{"compound": "OH-covered m-HfO2(-111) (terminal hydroxyls: 2.3 nm⁻², bridging hydroxyls: 2.3 nm⁻²)", "system": "reaction O-H* + RuCp2 → O-Ru(C5H5)* + CpH (RuCp2 = bis(cyclopentadienyl)ruthenium), slab cell with a surface area of 1.31 nm²", "method": "optB88-vdW//r2SCAN+rVV10", "remark": "r2SCAN+rVV10 missed its lab check on barriers; the reference surface relaxed to a lower form", "E_TS − E_IS, with the adsorbed state as initial state (IS) [eV]": 1.74, "E_TS relative to the separated reactants [eV]": 0.90}